DFT results

crystal & symmetry & case & method & average electron effective mass [mₑ] \\
\hline
ZnGaAlO4 & Imma & +2.4% (001) biaxial strain & PBEsol & 0.28 \\